TaNi₆Sn [P4/mmm] | DFT-PBEsol | c33 295.4 GPa | c44 111.5 GPa | Poisson's ratio νH in the Hill approximation 0.306 | isotropic aggregate VP 5.519 km s⁻¹ | transverse elastic wave velocity in the polycrystal 2.918 km s⁻¹ | θD from the mean sound velocity 422.2 K